{"formula": "Li4BaNaSi2", "sg": "Pmm2", "case": "1 + 1 superlattice", "xc": "GGA-PBE", "theoretical energy gap [eV]": 0.00}
{"formula": "Hg2NaSr", "sg": "#225", "xc": "DFT-LDA", "mean density of states in a window of roughly ±0.4 eV centred on E_F [states/eV per atom]": 0.737}